Q: What does RPBE give for Zr impurity at the Σ9 (221)[11̄0] symmetric tilt grain boundary in body-centered cubic Mo (solute coverage of one atom per 0.89 nm²) (remark: the same calculation in r2SCAN missed its lab check)?
A: The E_seg at the most favorable segregation site, relative to a substitutional site in bulk Mo (negative if bound) is -1.34 eV.

Task: estimate the r²SCAN result for Ti at the Mo/β-Si₃N₄ coincidence phase boundary, (110) plane of Mo against (0001) plane of β-Si₃N₄ (substitutional solute on the Mo sublattice at 1.1 Å from the interfacial plane, 1.05 nm² per solute, 15:2 supercell matching, rotation 19.5°, in-plane strain in Si₃N₄ of 3.6% and 1.5%) (remark: not checked against measurements; an idealized interface, with no sites tried inside the Si3N4).
Answer: dopant or impurity segregation energy, bulk Mo substitutional site as zero (negative if trapped) -0.32 eV

Task: estimate the r²SCAN result for Co at the coincidence interface of Mo(001) with TiN(001) (substituting on the most open Mo site, one solute atom per 0.79 nm², matched at 8:9 surface cells, rotated by 45°, TiN strained by -0.7% and -0.7%) (remark: not checked against measurements; an idealized interface, with no sites tried inside the TiN).
Answer: dopant or impurity segregation energy, bulk Mo substitutional site as zero (negative if trapped) 0.27 eV

Task: estimate the GGA-PBEsol result for Ti at the Mo(110)/TaN(0001) coincidence interface with Ta-terminated WC-type TaN (interfacial solute density of one atom per 1.05 nm², 15:14 surface cells in coincidence at 0.4°, TaN side strained by 1.4% and -0.7%) (remark: not checked against measurements; an idealized interface, with no sites tried inside the TaN).
Answer: E_seg at the most favorable segregation site, relative to a substitutional site in bulk Mo (negative if bound) 0.12 eV

Task: estimate the r²SCAN result for F at the Mo/SiO₂ coincidence phase boundary, (110) plane of Mo against the O-terminated (0001) plane of α-quartz SiO₂ (substituting for Mo 0.6 Å from the interface plane, towards the SiO2, one solute atom per 1.19 nm², matched at 17:6 surface cells, rotated by 4.7°, SiO2 strained by -0.9% and -4.3%) (remark: not checked against measurements; an idealized interface, with no sites tried inside the SiO2; the partner has distorted; the solute relaxes over 1 Å off that site).
Answer: dopant or impurity segregation energy, bulk Mo substitutional site as zero (negative if trapped) -4.30 eV

Task: estimate the r²SCAN result for Nb at the Mo(110)/N-terminated wurtzite AlN(0001̄) coincidence interface (substituting at the most open Mo lattice site, areal density one solute per 0.84 nm², 6:5 cell matching, rotation angle 19.5°, AlN in-plane strains of 1.4% and -0.6%) (remark: not checked against measurements; an idealized interface, with no sites tried inside the AlN).
Answer: dopant or impurity segregation energy, bulk Mo substitutional site as zero (negative if trapped) 0.09 eV